First-principles data

With PET-OMat-S (machine-learned potential), we obtain for Mg<sub>2</sub>STe (space group R3m, #160) a V/N of 28.4 Å^3/atom. With optB88-vdW, we obtain for the indium bismuth antimonide In<sub>4</sub>BiSb<sub>3</sub> (space group P-43m, #215) a V/N of 38.0 Å^3/atom. With PET-OMat-S (machine-learned potential), we obtain for CuScOTe (space group P4/nmm, #129) a V/N of 17.2 Å^3/atom. With r2SCAN, we obtain for Al<sub>2</sub>Ga<sub>4</sub>P<sub>3</sub>As<sub>3</sub> (space group P-4m2, #115) a V/N of 21.5 Å^3/atom. With r2SCAN, we obtain for MgRuGa (space group Pmmm) (+2.4% biaxial strain in the (100) plane) a V/N of 18.5 Å^3/atom. With r2SCAN, we obtain for tetragonal Mn3Ge (space group I4/mmm) (remark: not the ground state; doubtful) a V/N of 12.4 Å^3/atom. With PBEsol, we obtain for BaCdS2O8 (space group R-3) a V/N of 13.4 Å^3/atom. Calculations on the magnesium titanium nitride MgTi<sub>3</sub>N (space group Pm-3m, #221) with PET-OMAD-S (machine-learned potential) yield a V/N of 14.2 Å^3/atom. Calculations on the niobium phosphide NbP<sub>2</sub> (space group C2/m, #12) (-1% isotropic strain within the (001) plane) with AM05 yield a V/N of 15.3 Å^3/atom. Calculations on InAlCd<sub>4</sub>Sr<sub>2</sub>Si<sub>2</sub> (space group C2, #5) (pressurized to 1.5 GPa) with HSE06 yield a V/N of 23.4 Å^3/atom. Calculations on KAlS3 (space group Cmc21) with LDA yield a V/N of 21.8 Å^3/atom. With MACE-MPA-0 (machine-learned potential), we obtain for the nickel telluride Ni<sub>2</sub>Te (space group P6<sub>3</sub>/mmc, #194) a V/N of 15.5 Å^3/atom. With r²SCAN+D3(BJ), we obtain for VTaCSe2 (space group P3m1) (-0.75% biaxial strain in the (11-20) plane) a V/N of 15.8 Å^3/atom. Calculations on Mo<sub>2</sub>VS<sub>5</sub>Se (space group P3m1, #156) with rVV10 yield a V/N of 18.6 Å^3/atom. Calculations on the magnesium cadmium mercury sulfide MgCd<sub>2</sub>HgS<sub>4</sub> (space group P3m1, #156) with r²SCAN+D3(BJ) yield a V/N of 24.5 Å^3/atom. With r2SCAN, we obtain for intermetallic TaTi<sub>3</sub>Au<sub>2</sub> (space group Amm2, #38) a V/N of 17.1 Å^3/atom. With MS0, we obtain for the indium telluride In<sub>2</sub>Te (space group Cmcm, #63) a V/N of 29.9 Å^3/atom. Calculations on Ag3Pt5 (space group Amm2) with PET-OMAD-S (machine-learned potential) yield a V/N of 15.5 Å^3/atom. With rigid-ion Morse (force field), we obtain for BaCa4O5 (space group C2/m) a V/N of 14.9 Å^3/atom. With r2SCAN, we obtain for chalcopyrite CuBS<sub>2</sub> (+2% isotropic strain within the (110) plane) a V/N of 14.5 Å^3/atom. With OFR2, we obtain for the lutetium zirconium nitride LuZr<sub>3</sub>N<sub>4</sub> (space group Pm-3m, #221) a V/N of 12.1 Å^3/atom. With rVV10, we obtain for Pt<sub>5</sub>S<sub>3</sub>Se<sub>5</sub>Te<sub>2</sub> (space group P3m1, #156) (-3% isotropic strain within the (0001) plane) a V/N of 21.8 Å^3/atom. Calculations on the strontium gold phosphide Sr<sub>2</sub>AuP (space group R-3m, #166) with PBEsol yield a V/N of 30.2 Å^3/atom. With vdW-DF3-opt1, we obtain for the yttrium cadmium indium oxide YCdInO<sub>4</sub> (space group R3m, #160) a V/N of 15.1 Å^3/atom.